## Fe2CoPd(001) slab [Cmcm, no. 63], 6.1 Å thick layer
optB88-vdW results
WF: 4.7 eV

## ilmenite NaSbO3(10-11) slab, 9.0 Å thick layer
PBE0@PBE results
VBM depth below vacuum: 8.0 eV

## YNbO4(100) slab [P21, no. 4], 10.2 Å thick layer
HSE06+D3(BJ)-ATM results
theoretical smallest valence-to-conduction band gap at the same k-point: 4.179 eV
experimental value: bulk YNbO4 (C2/c): optical gap = 4.4 eV (luminescence excitation spectrum)

## ordered InSe0.875S0.125 [Pm, no. 6]
r2SCAN+D3(BJ) results
enthalpy of formation: -0.7 eV/atom

## Zn3CdTe4 [P63mc]
PBE results
remark: doubtful: it includes the strain energy of another functional's geometry
enthalpy of formation: -0.3 eV/atom

## beta-quartz GeO2 [P6222, no. 180]
HSE06 results
theoretical energy band gap: 5.2 eV
experimental value: GeO2 (rutile, P42/mnm): band gap = 4.6 eV

## TeSe2 [C2]
LAK results
theoretical energy band gap: 0.9 eV

## Pt10AuAlAsP [Pmm2, no. 25]
PBE results
cell volume per atom: 16 Å^3/atom